compound & space group & system & functional & remark & static k value \\
\hline
AgGaSe2O8 & C2/m & -2% biaxial strain in the (001) plane & r²SCAN+D3(BJ)-ATM & - & 8.6 \\
LaAlF6 & R-3, rhombohedral & - & r2SCAN & doubtful: the cell's symmetry or starting geometry may have kept it from a lower structure & 5.7 \\
RbKAu4P2 & I-4, tetragonal & - & r2SCAN & doubtful & 17.0 \\
NaRhTe2 & R-3m, rhombohedral & - & r2SCAN & doubtful & 19.8 \\